Within r2SCAN meta-GGA, orthorhombic Ag3InO2 (space group Cmme, orthorhombic) is found to have an electronic DOS in a window of about ±0.4 eV centered on the Fermi energy of 0.102 states/eV per atom.
cubic CuMg3O4 (space group Pm-3m, cubic) was studied in DFT (PBEsol), where its electronic DOS in a window of about ±0.4 eV centered on the Fermi energy equals 0.171 states/eV per atom.
Within r2SCAN meta-GGA, monoclinic Hf5N5O2 (space group C2/m, monoclinic) (uniaxial strain ∥ [010]: -1.5%) is found to have an electronic DOS in a window of about ±0.4 eV centered on the Fermi energy of 0.093 states/eV per atom and an applied uniaxial stress (σ > 0 for tension) of -8.257 GPa.
Within DFT (PBEsol), trigonal RhRu5 (space group P-3m1, trigonal) (under biaxial strain of +2.4% in the (0001) plane, other dimensions fixed) is found to have an electronic DOS in a window of about ±0.4 eV centered on the Fermi energy of 0.998 states/eV per atom.
Within WC, HfZrN2 (space group P4mm) is found to have an electronic DOS in a window of about ±0.4 eV centered on the Fermi energy of 0.305 states/eV per atom.
Within DFT (PBE), tetragonal PdPtCo2 (space group P4mm, tetragonal) ((110) in-plane biaxial strain of -2.4%) is found to have an electronic DOS in a window of about ±0.4 eV centered on the Fermi energy of 1.227 states/eV per atom, a spin polarization near E_F of -66.86 %, a largest on-site spin moment of 1.940 Bohr magnetons and an average in-plane stress (σ_xx + σ_yy)/2 (tensile > 0) of -7.180 GPa.
Within DFT (PBEsol), trigonal Al2Nb8C3N3 (space group P-3m1, trigonal) is found to have an electronic DOS in a window of about ±0.4 eV centered on the Fermi energy of 0.400 states/eV per atom.
Within DFT (PBEsol), Hf8C3N3 (space group C2/m) (+1% biaxial strain in the (001) plane) is found to have an electronic DOS in a window of about ±0.4 eV centered on the Fermi energy of 0.432 states/eV per atom, an E(ε) − E(0) of 3.318 meV atom⁻¹ and an average in-plane stress (σ_xx + σ_yy)/2 (tensile > 0) of 4.153 GPa.